* monoclinic Rb2KAg3C6 [C2/m]: DFT (PBEsol) bulk modulus B_0 31 GPa
* Ca2RuH6 [Fm-3m]: DFT-LDA bulk modulus B_0 66 GPa
* cubic MgHfPtZn [F-43m]: PET-OMAD-S (machine-learned potential) bulk modulus B_0 131 GPa
* tetragonal CaYSn2 [P4/mmm]: BLYP bulk modulus B_0 42 GPa
* orthorhombic RbO4Br [Pnma]: DFT (PBEsol) bulk modulus B_0 14 GPa
* rhombohedral B4PAs2Sb [R3m]: DFT (PBEsol) bulk modulus B_0 134 GPa
* AgGe2As3 [Cc]: DFT (PBEsol) bulk modulus B_0 65 GPa
* tetragonal ZrNbN [P4/nmm]: DFT (PBEsol) bulk modulus B_0 215 GPa
* tetragonal Na2ZnSnS4 [I-42m]: DFT-LDA bulk modulus B_0 44 GPa
* Cs2NiCl5 [I4mm]: PET-OMat-S (machine-learned potential) bulk modulus B_0 10 GPa
* Au5Ag4Zn4 [I4/m]: DFT (PBEsol) bulk modulus B_0 137 GPa
* tetragonal WFeIr2 [I4/mmm]: PET-OMat-S (machine-learned potential) bulk modulus B_0 210 GPa
* CaMgTaN3 [P21/m]: PET-MAD-S 1.6 (machine-learned potential) bulk modulus B_0 144 GPa
* trigonal Mg6SeS2Te3 [P31m]: DFT (r2SCAN) bulk modulus B_0 45 GPa
* trigonal SnPt2Se6 [P-31m]: rev-vdW-DF2 bulk modulus B_0 31 GPa
* rhombohedral Pd8Ga6SnGe [R3]: MACE-MPA-0 (machine-learned potential) bulk modulus B_0 109 GPa
* rhombohedral NaAcPo2 [R-3m]: DFT (PBEsol) bulk modulus B_0 24 GPa
* rhombohedral AgCu3Al3 [R3m]: EAM (force field) bulk modulus B_0 97 GPa
* rhombohedral Na2TeI6 [R-3]: PET-OMat-S+D3(BJ) (machine-learned potential) bulk modulus B_0 12 GPa
* monoclinic CdZn5Te6 [Cm]: PET-MAD-S 1.6 (machine-learned potential) bulk modulus B_0 45 GPa
* orthorhombic Pb3ZnSTe3 [Amm2]: DFT (PBEsol) bulk modulus B_0 36 GPa
* orthorhombic SrPdO3 [Cmcm]: MACE-MPA-0 (machine-learned potential) bulk modulus B_0 113 GPa
* rhombohedral Cs3Rb2CuBiSb [R3m]: PET-OMat-S (machine-learned potential) bulk modulus B_0 12 GPa
* tetragonal V4W3 [I4/mmm]: PET-OMAD-S (machine-learned potential) bulk modulus B_0 219 GPa